| crystal | symmetry | system | method | remark | result |
|---|---|---|---|---|---|
| 4H-silicon carbide | - | Ni_Si (site 2 of 2), 1 in every 16 substituted | PBEsol | doubtful | substitution energy 4.1 eV |
| CuPtF6 (copper platinum fluoride) | P-1, No. 2 | Ga_Cu (site 1 of 2), 1 in every 6 substituted | B3LYP | doubtful: the k-mesh, or the interpolation on it, may be too coarse | calculated energy gap between occupied and unoccupied states 0.319 eV |
| Cu5Al intermetallic | - | thin film exposing the (10-10) face, film thickness ca. 8 Å, Miller–Bravais indices {11-20} in the underlying hexagonal lattice | SOGGA | - | calculated VBM–CBM gap 0.0 eV |
| Zr2Ti3NbN6 (zirconium titanium niobium nitride) | P3m1, No. 156 | - | r2SCAN | - | N(E) within ~0.4 eV of EF 0.393 states/eV per atom |
| Ta2Te3 (tantalum telluride) | - | two-dimensional structure | HSE06 | - | N(E) within ~0.4 eV of EF 0.288 states/eV per atom |
| Bi2S3 (bismuth sulfide) | R-3c, No. 167 | (0001)-oriented surface, 6.2 Å thick | LDA | - | electron affinity 4.0 eV |
| MgNiO3 (magnesium nickel oxide) | R-3, No. 148 | (0001)-oriented surface, 4.5 Å thick | HSE06 | - | calculated direct band gap 3.363 eV |
| Sr2NF (strontium nitride fluoride) | - | thin film exposing the (001) face, film thickness ~13 Å | r2SCAN | - | VBM depth below vacuum 2.5 eV |
| Al2Si2S3O3 | P1, No. 1 | - | PBEsol | - | bulk modulus B 100 GPa |
| LaRh2B2N | I4/mmm, No. 139 | (100)-oriented surface, 7.7 Å thick | HSE06 | - | calculated VBM–CBM gap 0.0 eV |
| AgAlS2 | P3m1 | Sb substituting for Al, 1 in 9 | r2SCAN+rVV10 | - | substitution energy 3.1 eV |
| Sr2Pt2GaSn3 intermetallic | P1, No. 1 | - | PBEsol | - | a-axis length 4.358 angstrom; unit cell dimension b 6.157 angstrom; unit-cell parameter c 7.491 angstrom; theoretical density 8.756 g/cm3; average nearest-neighbor distance 2.814 angstrom; average distance d_avg from Ga to the 3 nearest atoms 2.633 angstrom |
| MnFeAl | I4mm | (110) surface, 9.4 Å film | HSE12 | - | N(E) within ~0.2 eV of EF 0.166 states/eV per atom; spin polarization around the Fermi energy 70.86 %; maximum spin magnetic moment on a single atom 3.683 μ_B |
| La3PAs2 | Immm | (001) surface, 12.9 Å film | WC | - | N(E) within ~0.2 eV of EF 0.230 states/eV per atom |
| CaAg2S2 (calcium silver sulfide) | P-3m1, No. 164 | (11-20)-oriented surface, 4.1 Å thick | HISS | - | VBM depth below vacuum 5.6 eV |
| TiPd3Zn2 intermetallic | P4/mmm, No. 123 | - | AM05 | - | N(E) within ~0.2 eV of EF 0.581 states/eV per atom; spin polarization around the Fermi energy -2.28 %; maximum spin magnetic moment on a single atom 0.188 μ_B |
| Mg6GaSn intermetallic | P4/mmm, No. 123 | Ga_Mg^{0} (next to 4 Ga and 8 Mg), 32-atom cell, chemical potentials of the pure elements | HSE06 | doubtful: it includes the strain energy of another functional's geometry | formation enthalpy -0.1 eV |
| CaPd2In7 intermetallic | I4/mmm, No. 139 | V_In^{0} (10-fold site), 30-atom cell, chemical potentials of the pure elements | vdW-DF-cx | doubtful: it includes the strain energy of another functional's geometry | formation enthalpy 2.1 eV |
| TiOs2Si (titanium osmium silicide) | Fm-3m, No. 225 | - | MS-PBEl | - | cell volume per atom 14 Å3/atom |
| Li3PTe2Se2 | Pc, No. 7 | - | PET-OMat-S (machine-learned potential) | - | bulk modulus B 22 GPa |
| Rh3Pt4Pd intermetallic | C2/m, No. 12 | Ru_Rh (next to 8 Pt and 4 Rh), 1 in every 12 substituted | PBEsol | - | substitution energy 0.0 eV |
| ZrPtNi4 intermetallic | F-43m, No. 216 | - | r2SCAN | - | a-axis length 6.725 angstrom |
| NbWMo14 | P4/mmm | neutral Mo vacancy (site 5 of 5), 32-atom cell, from the pure elements | PBEsol | - | formation enthalpy 3.2 eV |
| InGaBi2 intermetallic | I-42d, No. 122 | (110)-oriented surface, 6.9 Å thick | r2SCAN+rVV10 | doubtful: it includes the strain energy of another functional's geometry | γ_surf 0.5 J/m2 |
| Pt3Cu4 intermetallic | I4/mmm, No. 139 | (100)-oriented surface, 5.5 Å thick | r2SCAN+SOC | - | vacuum work function 5.4 eV |
| BeAg2SiTe2Se2 | C2 | - | LDA | - | ΔEf -0.2 eV/atom |
| ScAgTe2 (scandium silver telluride) | P2/m, No. 10 | Ag_Te^{0} (site 2 of 2), simulation box of 32 atoms | LDA | - | calculated largest Eg near the Fermi energy 0.614 eV; calculated energy gap between occupied and unoccupied states 0.000 eV |
| Ga7AsSb6 | Imm2 | Te substituting for Sb (site 3 of 3), 1 in 12 | HSE06 | doubtful | substitution energy 0.5 eV |
| YPtNi intermetallic | P-62m, No. 189 | - | r2SCAN | - | a-axis length 6.833 angstrom; unit-cell parameter c 3.880 angstrom; theoretical density 10.88 g/cm3; average nearest-neighbor distance 2.629 angstrom; shortest interatomic distance d_min 2.567 angstrom |
| Zr4PdAu intermetallic | P4/mmm, No. 123 | - | WC | - | N(E) within ~0.4 eV of EF 0.675 states/eV per atom |
| SrAu2Ga2Sn intermetallic | - | thin film exposing the (11-20) face, film thickness ~9 Å | OFR2 | - | N(E) within ~0.2 eV of EF 0.432 states/eV per atom |
| BaPtO3 (barium platinate) | P63mc, No. 186 | - | RS-DDH | - | calculated VBM–CBM gap 4.0 eV |